NiGa2O4 (Imma) by r²SCAN+U → D_calc 6.16 g cm⁻³, energy relative to the most stable decomposition products 6 meV atom⁻¹
LaPd2Al3 (P6/mmm) by r2SCAN → formation energy per atom -0.88 eV per atom
HgCd3Te4 (P-43m), temperature: 300 by r2SCAN → lattice thermal conductivity along the most conductive direction at room temperature (BTE, r2SCAN) 1.46 W/m-K, direction-averaged phonon thermal conductivity of the isotopically pure crystal at room temperature from the Boltzmann transport equation with r2SCAN 1.46 W/m-K, four-phonon contribution to the total scattering rate of heat-carrying phonons at room temperature (BTE, r2SCAN) 31.0 %, κ-weighted median phonon MFP (r2SCAN, BTE, 300 K) 23.3 nm, κ_lat along the a axis at room temperature from the phonon Boltzmann equation in r2SCAN 1.46 W/m-K, b-axis lattice thermal conductivity at room temperature from the Boltzmann transport equation with r2SCAN 1.46 W/m-K
Hf7TiO16 (hafnium titanium oxide) (P-1, #2) by r²SCANh (remark: without LO-TO splitting) → maximum zone-center phonon frequency (no LO-TO splitting) 804 cm^-1
alpha-KNO3 (Pnma), (100) surface by r²SCAN+rVV10 → surface energy per unit area 0.24 J/m²
Cd3Te2S (Cmc21), temperature: 900, bands: hse06, carriers: electrons, doping: 19 by perturbation theory (r²SCAN) → high-frequency dielectric constant ε∞ used in the AMSET calculation 6.8
Ca2 Ni1 O6 Te1(011) slab (P21/c, #14), same orientation, cut at a different position by r²SCAN+U (remark: may be polar) → surface energy per unit area 1.90 J/m²
Mn5Si3-type Y5Si3 by r2SCAN → current spin polarization (I_maj − I_min)/(I_maj + I_min) 0.00 %, smallest principal plasma frequency 1.62 eV, free-carrier plasma frequency along the direction where it is highest 1.70 eV, bulk resistivity times mean free path, ρ0λ 43.8 10⁻¹⁶ Ω m², product of bulk resistivity and mean free path along the most favourable axis 35.7 10⁻¹⁶ Ω m², ρλ along the worst axis 49.4 10⁻¹⁶ Ω m²
B2 Fe2 K2 O7 (P321, #150) by r²SCAN+U → net magnetization 0.00 Bohr magnetons per atom
Cu1 Ga3 P2 Se2 (P-4m2, #115) by an independent-particle absorption spectrum (r²SCAN, shifted to HSE06's gap) → calculated offset of the absorption edge above Eg 0.09 eV, Δn(589 nm) 0.150, real part of the complex refractive index at 589 nm 3.25
Co1 Mg1 O12 P3 Ti1 (R3c, #161) by r²SCAN+U → compression modulus 138 GPa
Ba3Pt7B2 (barium platinum boride) (R-3m, #166), (10-14) surface plane by r2SCAN → work function 2.64 eV